formula; case; functional; remark; result
amorphous Ga-Zn mixed oxide with a molar Ga-to-Zn ratio of 1:5; "Ga atom (bonded to 4 O; 3.06 Å from the defect) at an O vacancy holding one H (charge -1; as H on metal; the missing O was bonded to 4 Zn; nearest metals Zn at 1.7 Å, Zn at 2.1 Å, Zn at 2.2 Å, Zn at 2.7 Å and Ga at 3.1 Å)"; r2SCAN meta-GGA; "not checked against measurements; a learned potential made the glass; it may ionize in a larger cell; metals trap two of the electrons, and in HSE06 such forms are almost never as stable as charge +1; without the cell's charged background, about 0.2 eV higher per unit of positive charge; with the core hole its sign may differ"; "ΔEB(Ga 1s, initial state) with respect to the pristine-film Ga average -0.38 eV; initial-state chemical shift of the Ga 1s XPS binding energy from the same atom's defect-free value -0.06 eV"
Cu(100) with 3.9 I per nm² on its terrace; etch step *CuI + *I → CuI2(g) (the Cu is an adatom, and takes I from the terrace), 1.01 nm² cell; r2SCAN+rVV10; not checked against measurements; "activation energy 0.02 eV; barrier for the reverse step, starting from the adsorbed products 0.03 eV"
SiMe3F adsorbed on a free monolayer of MoS2; undissociated, 0.72 molecules/nm²; HSE06-D3//r2SCAN+rVV10; not checked against measurements; E_ads (negative for stable adsorption) -0.49 eV
Σ29 (520)[001] symmetric tilt grain boundary in diamond-cubic Ge; -; HSE06 hybrid DFT; "from thin grains and few k-points, so it can be tenths of an eV off; may depend on the cell's size"; "calculated Eg 1.05 eV; highest occupied level minus bulk valence band maximum -0.24 eV; lowest unoccupied level minus the bulk CBM 0.09 eV"